At the PBEsol level, PbCa₃Ge₂O₈ (No. 5) (remark: doubtful: the cell and its end members may not have kept one structure) shows a ΔH_mix relative to Ca₂GeO₄ (Fddd) and Pb₂GeO₄ (Fddd) of 7.283 meV per atom.